Crystal & Symmetry & System & Functional & Result \\
\hline
NbTaGe2Sb2 & P4mm & - & r²SCAN & unit-cell parameter a 3.735 Å; cell length c 8.206 Å; mass density 9.610 g/cm^3; mean nearest-neighbor separation 2.757 Å; average distance between Ta and its 9 nearest neighbours 2.836 Å \\
Sr2PdGe2 & C2/m & - & r²SCAN & unit-cell parameter a 11.51 Å; lattice parameter b 4.461 Å; cell length c 11.25 Å; mass density 5.474 g/cm^3; mean nearest-neighbor separation 2.803 Å; cell angle beta (conventional cell) 116.2 degrees \\
BaIr2BAs & I4mm & Ge substituting for As (Ge_As), substitution level 1/5 & r²SCAN & unit-cell parameter a 3.998 Å; cell length c 12.14 Å; average distance from the impurity site to the 4 nearest atoms 2.465 Å; volume change per atom -0.065 % \\
Hf4InC2Sb & P-6m2 & - & r²SCAN & unit-cell parameter a 3.358 Å; cell length c 14.30 Å; mass density 11.59 g/cm^3; mean nearest-neighbor separation 2.477 Å; smallest interatomic separation 2.281 Å \\
Ir3Si & I4/mcm & Bi substituting for Si (Bi_Si), 25% Bi-doped & r²SCAN & unit-cell parameter a 5.314 Å; cell length c 8.198 Å; average distance from the impurity site to the 8 nearest atoms 2.647 Å; volume change per atom 5.508 % \\
NbCuAl2 & P4/mmm & Zn substituting for Cu (Zn_Cu), substitution level 1/8 & r²SCAN & unit-cell parameter a 3.961 Å; cell length c 3.779 Å; average distance from the impurity site to the 12 nearest atoms 2.783 Å; volume change per atom 0.408 % \\
ordered Ag2Se0.25Te0.75 & P1 & - & r²SCAN & unit-cell parameter a 4.667 Å; lattice parameter b 7.343 Å; cell length c 8.224 Å \\
Zr2PdS4 & I41/amd & B substituting for S, 1 in 16 & GGA-PBEsol & unit-cell parameter a 7.348 Å; cell length c 10.30 Å; average distance from the impurity site to the 4 nearest atoms 2.275 Å; volume change per atom -1.670 % \\
In2Al6SnSb7 & Imm2 & middle impurity pair & r²SCAN & unit-cell parameter a 8.842 Å; lattice parameter b 8.729 Å; cell length c 25.60 Å; minimum distance between the two tin atoms 6.046 Å \\
La2ScTe2S2 & I4/mmm & - & r²SCAN & unit-cell parameter a 4.838 Å; cell length c 16.47 Å; mass density 5.532 g/cm^3; mean nearest-neighbor separation 2.780 Å; smallest interatomic separation 2.419 Å \\
MoAl5 & P6_322 & vanadium substituting for Mo, substitution level 1/6 & r²SCAN & unit-cell parameter a 4.865 Å; cell length c 8.839 Å; average distance from the impurity site to the 12 nearest atoms 2.759 Å; volume change per atom -0.233 % \\
Zr3S4Se2 & P-3m1 & Te substituting for Se, 1 in 14 & r²SCAN+D3(BJ) & unit-cell parameter a 3.713 Å; cell length c 17.95 Å; average distance from the impurity site to the 3 nearest atoms 2.890 Å; volume change per atom 0.683 % \\